We ran LAK on a Sc substitutional on Pd (Sc_Pd) in pyrite-type PdN₂ (Pa-3) (on 1 of 8 sublattice sites) (remark: doubtful: it includes the strain energy of another functional's geometry) and found that its substitution energy E_sub is -2.91 eV.

We ran mBEEF on an As substitutional on Ta (As_Ta) in L12 TaCo₃ (Pm-3m) (on 1 of 8 sublattice sites) (remark: doubtful: it includes the strain energy of another functional's geometry) and found that its substitution energy E_sub is 1.07 eV.

We ran r2SCAN-L on Ag substituting for Nb in L12 NbRu3 (Pm-3m) (1 in 8) (remark: doubtful: it includes the strain energy of another functional's geometry) and found that its substitution energy E_sub is 3.10 eV.

When an Ir substitutional on Si (Ir_Si) in C40 CrSi₂ (on 1 of 18 sublattice sites) is calculated with DFT-r2SCAN, the substitution energy E_sub is 1.81 eV.

We ran DFT-r2SCAN on a Bi substitutional on P (Bi_P) in palladium tungsten phosphide (PdWP₂) (P6₃/mmc) (on 1 of 16 sublattice sites) and found that its substitution energy E_sub is 2.55 eV.

We ran DFT-PBEsol on Co substituting for Pd (14-fold site) in MgYPd5P2 (P4/mmm) (1 in 20) and found that its substitution energy E_sub is 1.70 eV.

When Si substituting for C (6-fold site) in UCrC2 (Pnma) (1 in 16) is calculated with DFT-PBEsol, the substitution energy E_sub is 2.04 eV.

When a Ge substitutional on Ru (Ge_Ru) in ruthenium oxide (RuO₂) (P4₂/mnm) (on 1 of 8 sublattice sites) is calculated with DFT-r2SCAN, the substitution energy E_sub is -1.31 eV.

When an As substitutional on Sb (As_Sb) (site 3 of 4) in indium aluminum antimonide (In₅Al₂Sb₇) (Imm2) (on 1 of 14 sublattice sites) is calculated with r2SCAN-L (remark: doubtful: it includes the strain energy of another functional's geometry), the substitution energy E_sub is -0.23 eV.

When an Ir substitutional on Se (Ir_Se) (site 2 of 2) in β-SeO₂ (on 1 of 8 sublattice sites) is calculated with rVV10, the substitution energy E_sub is 1.98 eV.

We ran DFT-PBEsol on an Ir substitutional on Ti (Ir_Ti) in LiNbO3-type ZnTiO₃ (on 1 of 8 sublattice sites) and found that its substitution energy E_sub is 7.84 eV.

When a Si substitutional on In (Si_In) (site 3 of 3) in indium gallium aluminum nitride (In₄Ga₃AlN₈) (Cmm2) (on 1 of 8 sublattice sites) is calculated with vdW-DF3-opt1 (remark: doubtful: it includes the strain energy of another functional's geometry), the substitution energy E_sub is -1.80 eV.